With LAK, we obtain for tin incorporated on the tantalum sublattice in trigonal TaGeSi (P3212) (1 out of 9) a density of states within about 0.4 eV of the Fermi level of 0.319 states/eV per atom. With PBE+U, we obtain for orthorhombic FeCrCoO4 (Imma) (remark: not the ground state) a largest spin moment on one atom of 4.224 μB. Calculations on I substituting for S in Pb3S2Se (I4/mmm) (1 in 10) with rev-vdW-DF2 yield a substitution energy of 0.52 eV. With DFT-LDA, we obtain for NbVN2 (P-6m2) a calculated band gap of 0.00 eV. With r2SCAN+D3(BJ), we obtain for the (11-20) surface plane of trigonal GaCu2ScO4 (P-3m1) (film thickness 7.7 Å) an ionization energy of 4.31 eV. Calculations on a sheet of 2H-WSSe (4-layer) with r2SCAN+D3(BJ) (remark: doubtful) yield an electron affinity of 5.78 eV. With DFT (PBEsol), we obtain for the (100) surface plane of monoclinic Zn5S3Se2 (C2) (film thickness 17.3 Å) an ionization energy of 5.73 eV. With DFT-LDA, we obtain for Ga2Al2SbAs3 (Pm) a mean electron effective mass of 0.06 m_e. With PBE0@PBE, we obtain for the (11-20) surface of YAlN2 (P3m1) (8.6 Å film) an electron affinity of 1.48 eV. With DFT (PBEsol), we obtain for phosphorus incorporated on the selenium sublattice (next to 2 Mo and 1 W) in a sheet of MoWSe4 (1 out of 24) (remark: doubtful) a work function of 5.39 eV. Calculations on the (11-20) surface plane of rhombohedral CoPtO2 (R-3m) (film thickness 7.0 Å) with DFT (PBEsol) yield a mean distance to the nearest neighbour of 1.885 Å, a distance between the film's outermost nuclei of 5.582 Å and a shortest distance between two atoms of 1.838 Å. With r2SCAN meta-GGA, we obtain for the (010) surface of GeSi3 (Imm2) (12.8 Å film, hydrogen-capped) an ionization energy of 4.58 eV.